Crystal & System & Functional & Remark & Result \\
\hline
bare W(110) & reaction Mo(NMe2)4 → C8H23MoN4* + H* (by C-H scission; Mo(NMe2)4 = tetrakis(dimethylamido)molybdenum) at a full inhibitor layer of butanethiol (bound by BuSH → C4H9S* + ½ H2; 6.1 per nm²), less one molecule per cell,, 1.48 nm² cell & optB88-vdW//r2SCAN+rVV10 & not checked against measurements; from a constrained structure, not a true saddle; the reference layer relaxed to a lower form & transition-state energy relative to the separated reactants 3.66 eV; E_a from the adsorbed state 4.45 eV; change in transition-state energy due to the inhibitor (inhibited − uninhibited, most favorable site on each) 7.30 eV \\
methylated amorphous SiO2 (a model of SiOCH), with 2.8 Si-CH3 and 1.4 OH per nm² & reaction O-H* + Ir(MeCp)(chd) → O-Ir(MeCp)(chd·H)* (Ir(MeCp)(chd) = (1,3-cyclohexadiene)(methylcyclopentadienyl)iridium) at a full inhibitor layer of (dimethylamino)trimethylsilane (bound by SiMe3(NMe2) + H* → SiC3H9* + C2H7N; 0.7 per nm²), 1.45 nm² cell & optB88-vdW//r2SCAN+rVV10 & not checked against measurements; one patch of a glass that a learned potential made; the slab may have a lower form & transition-state energy relative to the separated reactants 0.92 eV; E_a from the adsorbed state 1.81 eV; change in transition-state energy due to the inhibitor (inhibited − uninhibited, most favorable site on each) 0.64 eV; ΔE, separated reactants → adsorbed products -0.36 eV \\
hydroxylated monoclinic HfO2(-111), with 2.3 terminal OH and 2.3 bridging OH per nm² & reaction O-H* + HfCl4 → O-HfCl3* + HCl at a full inhibitor layer of butanethiol (bound by BuSH + OH* → C4H9S* + H2O; 3.8 per nm²), less one molecule per cell,, 1.31 nm² cell & ωB97M-V//r2SCAN+rVV10 & not checked against measurements; from a constrained structure, not a true saddle & transition-state energy relative to the separated reactants -1.40 eV; E_a from the adsorbed state 0.82 eV; change in transition-state energy due to the inhibitor (inhibited − uninhibited, most favorable site on each) 1.20 eV \\
bare Cu(100) & reaction [C4H9S]* + MoCl5 → Cl* + [C4H9S]MoCl4 at a full inhibitor layer of butanethiol (bound by BuSH → C4H9S* + ½ H2; 5.9 per nm²), less one molecule per cell,, 1.01 nm² cell & rev-vdW-DF2//r2SCAN+rVV10 & not checked against measurements; the reference layer relaxed to a lower form; the top may be a constrained point on the way into the layer & transition-state energy relative to the separated reactants -0.97 eV \\
Ru(0001), with a full layer of H in fcc hollows & reaction MoF6 → MoF5* + F*, 1.01 nm² cell & RPBE//r2SCAN+rVV10 & r2SCAN+rVV10 missed its lab check on barriers; the saddle may be that of another motion & transition-state energy relative to the separated reactants 1.79 eV \\
TiN (100), bare & reaction [C6H13S]* + Mo(CO)6 → [C6H13S]Mo(CO)5* + CO at a full inhibitor layer of hexanethiol (bound by HexSH → C6H13S* + ½ H2; 5.6 per nm²), lateral cell area: 1.78 nm² & rev-vdW-DF2//r2SCAN+rVV10 & not checked against measurements; from a constrained structure, not a true saddle & transition-state energy relative to the separated reactants 5.93 eV \\